Simulation summary

sapphire (aluminum(III) oxide), C substitutional on O, net spin 2 μB at charge 0 and 1 μB at charge -1 / HSE06 (remark: from an extrapolated curve; such barriers missed their lab check, and real ones can be far lower) / classical hole trapping barrier from configuration-coordinate potential energy curves, defect charge -1 before capture: 1.11 eV
diamond cubic elemental silicon, Ge-C pair (Ge(Si)–C(i)), net spin 1 μB at charge +1 and 0 μB at charge 0 / DD-r2SCAN (remark: from an extrapolated curve; such barriers missed their lab check, and real ones can be far lower) / classical hole trapping barrier from configuration-coordinate potential energy curves, defect charge 0 before capture: 0.16 eV
wurtzite aluminium nitride (P63mc, no. 186), Co substitutional on Al, net spin 4 μB at charge 0 and 3 μB at charge -1 / HISS (remark: from an extrapolated curve; such barriers missed their lab check, and real ones can be far lower) / classical hole trapping barrier from configuration-coordinate potential energy curves, defect charge -1 before capture: 0.82 eV
wurtzite gallium mononitride, Fe-vacancy pair (Fe(Ga)–V(Ga)), net spin 5 μB at charge -1 and 6 μB at charge -2 / HSE06 (remark: may be a broken-symmetry spin state; the spin is unsure; from an extrapolated curve; such barriers missed their lab check, and real ones can be far lower) / classical hole trapping barrier from configuration-coordinate potential energy curves, defect charge -2 before capture: 1.16 eV
monoclinic hafnium(IV) oxide, Ba-Ta pair (Ba(Hf)–Ta(Hf)), net spin 1 μB at charge +2 and 0 μB at charge +1 / r2SCAN (remark: one charge would lose its carrier to a band; the host also self-traps holes; from an extrapolated curve; such barriers missed their lab check, and real ones can be far lower) / classical hole trapping barrier from configuration-coordinate potential energy curves, defect charge +1 before capture: 0.28 eV / Marcus barrier for valence-band hole capture by the +1 charge state: 0.30 eV
wurtzite ZnO (P63mc), In on Zn's site next to a vacancy of Zn, net spin 1 μB at charge 0 and 0 μB at charge -1 / HISS (remark: from an extrapolated curve; such barriers missed their lab check, and real ones can be far lower) / classical hole trapping barrier from configuration-coordinate potential energy curves, defect charge -1 before capture: 0.06 eV
A-type lanthanum sesquioxide, C substitutional on La, net spin 2 μB at charge -3 and 1 μB at charge -4 / r2SCAN (remark: the same atoms are lower as another defect; the host also self-traps holes; such barriers missed their lab check, and real ones can be far lower) / classical hole trapping barrier from configuration-coordinate potential energy curves, defect charge -4 before capture: 1.85 eV / Marcus barrier for valence-band hole capture by the -4 charge state: 1.81 eV
InGaZnO4 (P2/m), Si on Ga's site next to a vacancy of Ga, with its cations ordered, net spin 1 μB at charge -1 and 0 μB at charge -2, in a metastable form at charge -1 / r2SCAN (remark: one charge is never the lowest (negative U); from an extrapolated curve; such barriers missed their lab check, and real ones can be far lower) / classical hole trapping barrier from configuration-coordinate potential energy curves, defect charge -2 before capture: 0.07 eV
4H-carborundum, vanadium substitutional on Si adjacent to a H interstitial defect, on the hexagonal site of Si, net spin 2 μB at charge 0 and 1 μB at charge -1, in a metastable form at charge 0 / DD-r2SCAN (remark: a lower electronic state was found; one vibration describes it poorly; such barriers missed their lab check, and real ones can be far lower) / E_b,n (classical, CC diagram, q = 0 before capture): 0.03 eV / Marcus activation energy for electron capture by the defect in charge state 0: 0.01 eV
m-zirconium(IV) oxide, Sr substitutional on Zr, net spin 1 μB at charge -1 and 0 μB at charge -2 / HISS (remark: one charge is never the lowest (negative U); such barriers missed their lab check, and real ones can be far lower) / E_b,n (classical, CC diagram, q = -1 before capture): 0.95 eV / Marcus activation energy for electron capture by the defect in charge state -1: 1.34 eV
monoclinic gallium sesquioxide, Se substitutional on O, on the O site with 4 Ga neighbours at a mean 2.01 Å, net spin 1 μB at charge +5 and 0 μB at charge +4 / r2SCAN (remark: it has rearranged away from the named sites; one charge is never the lowest (negative U); an unsure charge correction; one charge would lose its carrier to a band; the host also self-traps holes; such barriers missed their lab check, and real ones can be far lower) / classical hole trapping barrier from configuration-coordinate potential energy curves, defect charge +4 before capture: 0.42 eV
zinc-blende gallium monoarsenide (F-43m, no. 216), N-H pair (N(As)–H(i)), net spin 0 μB at charge +1 and 1 μB at charge 0 / r2SCAN (remark: such barriers missed their lab check, and real ones can be far lower) / E_b,n (classical, CC diagram, q = +1 before capture): 0.01 eV / Marcus activation energy for electron capture by the defect in charge state +1: 0.01 eV / Marcus barrier for valence-band hole capture by the 0 charge state: 0.08 eV
beta-trisilicon tetranitride, Al-Si pair (Al(Si)–Si(N)), on the N site with 3 Si neighbours at a mean 1.73 Å, net spin 1 μB at charge +3 and 0 μB at charge +2, in a metastable form at charge +3 / DD-r2SCAN (remark: it has rearranged away from the named sites; one charge is never the lowest (negative U); such barriers missed their lab check, and real ones can be far lower) / classical hole trapping barrier from configuration-coordinate potential energy curves, defect charge +2 before capture: 0.04 eV / Marcus barrier for valence-band hole capture by the +2 charge state: 0.04 eV
ordered Hf0.5Zr0.5O2 (Pc, no. 7), vacancy-H pair (V(O)–H(i)), on the O site with 2 Hf + 2 Zr neighbours at a mean 2.19 Å, net spin 1 μB at charge 0 and 0 μB at charge -1, in a metastable form at charge 0 / r2SCAN (remark: one charge is never the lowest (negative U); one vibration describes it poorly; such barriers missed their lab check, and real ones can be far lower) / E_b,n (classical, CC diagram, q = 0 before capture): 0.05 eV / Marcus activation energy for electron capture by the defect in charge state 0: 0.05 eV
bixbyite diindium trioxide, N interstitial defect, net spin 2 μB at charge +1 and 1 μB at charge 0 / HISS (remark: the host also self-traps holes; such barriers missed their lab check, and real ones can be far lower) / classical hole trapping barrier from configuration-coordinate potential energy curves, defect charge 0 before capture: 0.53 eV / Marcus barrier for valence-band hole capture by the 0 charge state: 0.34 eV
rutile SnO2 (P42/mnm), N on O's site, net spin 1 μB at charge +4 and 2 μB at charge +3, in a metastable form at charge +3 / r2SCAN (remark: it has rearranged away from the named sites; the same atoms are lower as another defect; one charge is never the lowest (negative U); from an extrapolated curve; such barriers missed their lab check, and real ones can be far lower) / E_b,n (classical, CC diagram, q = +4 before capture): 0.01 eV / Marcus activation energy for electron capture by the defect in charge state +4: 0.00 eV / Marcus barrier for valence-band hole capture by the +3 charge state: 0.27 eV
α-quartz SiO2 (P3221), Al on Si's site next to As on Si's site, net spin 1 μB at charge -1 and 0 μB at charge -2 / r2SCAN (remark: one charge is never the lowest (negative U); the pair isn't bound at some charges; such barriers missed their lab check, and real ones can be far lower) / E_b,n (classical, CC diagram, q = -1 before capture): 0.01 eV / Marcus activation energy for electron capture by the defect in charge state -1: 0.03 eV / Marcus barrier for valence-band hole capture by the -2 charge state: 1.28 eV
rutile TiO2 (P42/mnm), Zn on Ti's site, net spin 1 μB at charge -1 and 0 μB at charge -2 / DD-r2SCAN (remark: one charge is never the lowest (negative U); depends on the cell's size; such barriers missed their lab check, and real ones can be far lower) / E_b,n (classical, CC diagram, q = -1 before capture): 0.62 eV